First-principles data

Task: estimate the RS-DDH result for Sr4SnPbO8 (space group C2/m, no. 12).
Answer: theoretical smallest direct gap 4.283 eV